First-principles data

formula	symmetry	system	theory	remark	average ε_∞	direction-averaged n(0)
MgBeCd4Se2Te4	C2	+2% uniaxial strain along [010]	PBEsol	doubtful	7.912	2.813